Computed values

DFT-PBEsol predicts that triclinic Ca8BaAs5P [No. 1] has a mean bond length at the P site for 7-fold coordination of 3.025 Å.